Within WC, a 2D form of Am1 Br1 O1 is found to have a magnetic moment of 2.00 μB per atom.
Al1 Co5 [P6̄2m] was studied in PBEsol, where its magnetic moment equals 1.10 μB per atom.